Computed values

WS2, recoiling S atom, 2H polytype, bonded to 3 W, 150-atom cell at 0 K, at r2SCAN+rVV10's lattice, kicked along [-0.18 -0.82 1 0.12], 50° from pointing at a bonded neighbour, on a line that passes 0.8 Å from the W atom 3.9 Å ahead, one trajectory after a recoil of 11.9 eV
functional: r2SCAN
remark: not checked against measurements
total formation energy of the relaxed residual defects: 6.18 eV